We ran transition-state theory on RPBE with r²SCAN+rVV10's prefactor on a single Mo adatom on Ru(0001) with Ni in a quarter of its top layer (remark: not checked against measurements; the added element's arrangement is assumed) and found that its adatom hop rate per path along the easy diffusion direction at 25 °C is 0.033 s⁻¹, its adatom hop rate per path along the easy diffusion direction at 100 °C is 21 s⁻¹, its adatom hop rate per path along the easy diffusion direction at 250 °C is 33000 s⁻¹ and its adatom hop rate per path along the easy diffusion direction at 400 °C is 2e+06 s⁻¹.

When a single Ru adatom on Cu(111) with Bi in a quarter of its top layer is calculated with transition-state theory on r²SCAN+rVV10 (remark: not checked against measurements; the adatom is metastable, as it's lower once it enters or rearranges the surface; functionals disagree on its spin; the added element's arrangement is assumed), the adatom hop rate per path along the easy diffusion direction at 25 °C is 63 s⁻¹, the adatom hop rate per path along the easy diffusion direction at 100 °C is 8500 s⁻¹, the adatom hop rate per path along the easy diffusion direction at 250 °C is 2.3e+06 s⁻¹ and the adatom hop rate per path along the easy diffusion direction at 400 °C is 5.1e+07 s⁻¹.